Calculated properties

We ran DFT-r2SCAN on the (10-1) surface of MgTa2C3 (space group C2/m) and found that its surface energy per unit area is 1.41 J/m². When the (10$\bar{1}$1) Li$_{7}$AgCo$_{8}$C$_{32}$O$_{32}$ surface (space group R3m) (nonmagnetic calculation) is calculated with DFT-r2SCAN, the surface energy per unit area is 0.16 J/m². When the (112) Rh$_{2}$TiAl surface (space group I4/mmm) is calculated with DFT-r2SCAN, the surface energy per unit area is 1.95 J/m². We ran DFT-r2SCAN on the (001) Os$_{2}$GaAl$_{3}$ surface (space group C2) (remark: may be polar) and found that its surface energy per unit area is 2.13 J/m². When the (001) GeAs surface (space group C2/c) is calculated with DFT-r2SCAN, the surface energy per unit area is 0.03 J/m². We ran DFT-r2SCAN on the (111) surface of Co3InN (space group Pm-3m) and found that its surface energy per unit area is 1.47 J/m². When the (111) Pt$_{6}$ZnAl surface (space group P4/mmm) is calculated with DFT-r2SCAN, the surface energy per unit area is 1.85 J/m². We ran r2SCAN+rVV10 on the (120) surface of Th4Ge3Bi (space group Pmmm) and found that its surface energy per unit area is 0.99 J/m². When the (0001) Zr$_{4}$SnB$_{2}$N$_{2}$ surface (space group P6$_{3}$mc) is calculated with DFT-PBEsol, the surface energy per unit area is 1.96 J/m². When the (103) NiCu$_{2}$Au$_{5}$ surface (space group P4/mmm) is calculated with DFT-r2SCAN, the surface energy per unit area is 1.17 J/m². When the (10$\bar{1}$0) AlSi$_{10}$C$_{12}$P surface (space group P3) is calculated with DFT-r2SCAN, the surface energy per unit area is 2.99 J/m². When the (0001) Hf$_{3}$Sn$_{2}$C$_{2}$ surface (space group P$\bar{3}$m1) is calculated with DFT-r2SCAN, the surface energy per unit area is 0.73 J/m².